Calculated properties

At the r2SCAN meta-GGA level, Sn<sub>6</sub>Ni<sub>6</sub>La (space group Immm, no. 71) shows a CIE 1976 lightness of 75, a CIELAB a* of 1, a b* coordinate in CIELAB colour space of 2 and a C* (CIELAB color) of 2.
According to r²SCAN+rVV10 shifted to the HSE06 gap, RuCs<sub>2</sub>Br<sub>2</sub>Cl<sub>4</sub> (space group I4/mmm, no. 139) has a n<sub>∞</sub> of 2.00, an ε<sub>∞</sub> of 4.00, a refractive index at 589 nm of 1.96, a long-wavelength Δn of 0.109, an optical anisotropy Δn (589 nm) of 0.284 and an absorption threshold for vertical transitions at α = 1 μm⁻¹ of 1.85 eV.
At the r²SCAN+rVV10 level, C<sub>13</sub>H<sub>14</sub>BrNO (space group P2<sub>1</sub>, no. 4) shows a number of 2p electrons per nitrogen atom in filled states of 3.2, a mean energy of the filled nitrogen 2p states measured from the valence band edge of -5.65 eV, a number of 4p electrons per bromine atom in filled states of 5.0 and a mean energy of the filled bromine 4p states measured from the valence band edge of -2.78 eV.
At the r2SCAN meta-GGA level, Ni<sub>7</sub>Mg (space group Fm-3m, no. 225) shows a magnetization M of 0.52 μ_B/atom.
At the r²SCAN shifted to the HSE06 gap level, Tl<sub>18</sub>MgNa<sub>14</sub>K<sub>6</sub> (space group Pm-3, no. 200) shows a n<sub>∞</sub> of 5.76, an ε<sub>∞</sub> of 33.1, a refractive index at 589 nm of 3.26, an absorption threshold for vertical transitions at α = 1 μm⁻¹ of 0.45 eV, a calculated energy difference ΔE (absorption onset minus band gap) of 0.22 eV and an absorption threshold for vertical transitions at α = 10 μm⁻¹ of 0.67 eV.
According to r2SCAN meta-GGA, VW3Mo2 (space group Cmmm) has a main component V<sub>zz</sub> of the EFG tensor at V of -1.07 ×10²¹ V/m², an asymmetry parameter of the electric field gradient at V of 0.65, a modulus of the vanadium nuclear quadrupole coupling e²Qq/h of 1.34 MHz and a highest nuclear quadrupole resonance frequency of vanadium of 0.275 MHz.
According to r²SCAN+rVV10, Be<sub>2</sub>CsSbCl<sub>8</sub> (space group R-3, no. 148) has a m<sub>e</sub>* of 4.60 m_e.
According to r²SCAN+U, FeNiLa<sub>2</sub>O<sub>6</sub> (space group C2/m, no. 12) has a density ρ of 6.88 g/cm³.
At the r²SCAN+rVV10 level, C<sub>36</sub>H<sub>34</sub>O<sub>4</sub> (space group P-1, no. 2) shows an energy spacing of the two uppermost valence bands of 0.55 eV.
According to r2SCAN meta-GGA, Mg<sub>4</sub>Ca<sub>5</sub>Ba (space group P4/mmm, no. 123) has a shear modulus G of 13.4 GPa, a modulus of elasticity of 33.1 GPa, a Poisson's ratio of 0.24, a density ρ of 2.02 g/cm³, a bulk modulus under hydrostatic loading of 21.1 GPa and an A<sub>U</sub> of 0.97.
According to r2SCAN meta-GGA, Al<sub>3</sub>Fe<sub>2</sub>Ba (space group Cmcm, no. 63) has a nearest-neighbour bond length d(Fe–Al) of 2.55 Å and a nearest-neighbour bond length d(Ba–Al) of 3.34 Å.
At the r²SCAN+rVV10 level, TlRbCs<sub>2</sub>Cl<sub>4</sub> (space group P2/m, no. 10) shows an electron DOS mass m<sub>de</sub> of 0.82 m_e, an electron effective density of states (Nc) at room temperature of 1.9e+19 cm⁻³, an energy separation to the next conduction band of 0.71 eV, an effective hole mass of 2.5 m_e, a valence-band density-of-states effective mass of 2.9 m_e and an effective density of states in the valence band at room temperature of 1.3e+20 cm⁻³.
According to r2SCAN meta-GGA, PtPdMgY (space group F-43m, no. 216) has an average volume per atom of 18.8 Å³/atom.
At the r2SCAN meta-GGA level, Al<sub>3</sub>Pd<sub>2</sub>Sc<sub>3</sub>Si (space group P-62m, no. 189) shows a number of 3d electrons per scandium atom in filled states of 1.8, a barycentre of the filled part of the Sc 3d band referenced to the Fermi energy of -2.35 eV, a number of 4d electrons per palladium atom in filled states of 9.3, a barycentre of the filled part of the Pd 4d band referenced to the Fermi energy of -3.93 eV, a number of 3p electrons per aluminum atom in filled states of 2.3 and a barycentre of the filled part of the Al 3p band referenced to the Fermi energy of -3.40 eV.
According to r²SCAN+rVV10, Ba8Rh2Pt (space group C2/m) has a shear modulus G of 5.5 GPa, a modulus of elasticity of 14.3 GPa, a Poisson's ratio of 0.31, a density ρ of 4.89 g/cm³, a bulk modulus under hydrostatic loading of 11.9 GPa and an A<sub>U</sub> of 2.3.
At the r2SCAN meta-GGA level, EuSnTeO6 (space group P312) shows an average volume per atom of 14.4 Å³/atom.
According to r²SCAN+rVV10, C18H16Cl2 (space group P-1) has a number of 2p electrons per carbon atom in filled states of 3.1, a number of 1s electrons per hydrogen atom in filled states of 0.7, a mean energy of the filled hydrogen 1s states measured from the valence band edge of -5.51 eV, a number of 3p electrons per chlorine atom in filled states of 5.1 and a mean energy of the filled chlorine 3p states measured from the valence band edge of -3.25 eV.
According to r²SCAN + spin-orbit coupling, Cs<sub>2</sub>ZrP<sub>2</sub>O<sub>8</sub> (space group P-3m1, no. 164) has a SOC-induced valence-band spin splitting of 0.00 meV, a linear-in-k valence-band spin-splitting parameter of 0.00 eV Å, a spin splitting of the conduction band of 0.00 meV and a spin-splitting strength α in the conduction band of 0.00 eV Å.
According to r2SCAN meta-GGA, CuSeS (space group P2/m, no. 10) has an average volume per atom of 18.1 Å³/atom.
At the r2SCAN meta-GGA level, Nd2Ti2O7 (space group P21) shows a formation energy of -3.60 eV/atom.
At the r2SCAN meta-GGA level, HgCa<sub>2</sub>Rb<sub>3</sub>F<sub>9</sub> (space group P-3m1, no. 164) shows a formation energy of -3.20 eV/atom.
At the r2SCAN meta-GGA level, Ni<sub>4</sub>LaAs<sub>2</sub> (space group R-3m, no. 166) shows a second-order elastic constant C<sub>11</sub> of 246 GPa, a second-order elastic constant C<sub>12</sub> of 113 GPa, a second-order elastic constant C<sub>13</sub> of 86.7 GPa, a second-order elastic constant C<sub>33</sub> of 209 GPa, a second-order elastic constant C<sub>44</sub> of 47.1 GPa and a second-order elastic constant C<sub>14</sub> of 53.2 GPa.
According to r²SCAN+rVV10, Pb2P2Se6 (space group P21/c) has a nearest-neighbour bond length d(P–Se) of 2.19 Å and a nearest-neighbour bond length d(Pb–Se) of 3.10 Å.
At the r2SCAN meta-GGA level, Ni<sub>5</sub>Nd<sub>2</sub>B<sub>4</sub> (space group C2/m, no. 12) shows a volume-normalized absorption cross section of a small nanosphere in water (400–700 nm) of 17 μm²/μm³ and a volume-normalized absorption cross section of a small nanosphere in water (700–1350 nm) of 5.2 μm²/μm³.